Calculated properties

monoclinic GaSe (C2/m, No. 12), V$_\text{Se}$ defect, site 4i at 0.34 0 0.94 by r²SCAN+rVV10 with HSE06 band edges (remark: further charges may be stable) → ZPL (h⁺ capture at q = -1) 1.50 eV, lattice relaxation energy for hole capture by the -1 charge state 0.41 eV, mean phonon energy ħω for hole capture at q = -1 18 meV, Huang–Rhys factor (lower bound) for hole capture in the -1 charge state 23.1, crossing-point barrier for nonradiative multiphonon hole capture by the center in charge state -1 0.73 eV, PL peak position for radiative hole capture by the -1 charge state 1.09 eV